Simulation summary

| Compound | Space group | System | Functional | Seebeck coefficient at 600 K (doping 1e+18 per cm³) [μV/K] | Seebeck coefficient at 600 K (doping 1e+19 per cm³) [μV/K] | Seebeck coefficient at 600 K (doping 1e+20 per cm³) [μV/K] | Seebeck coefficient at 600 K (doping 1e+21 per cm³) [μV/K] |
|---|---|---|---|---|---|---|---|
| Ba2LaTaO6 | R-3 | holes | HSE06 + spin-orbit coupling | 844 | 646 | 448 | 251 |
| Ge2 S2 Te1 | Cc, #9 | p-type conduction | HSE06 + spin-orbit coupling | 643 | 445 | 257 | 102 |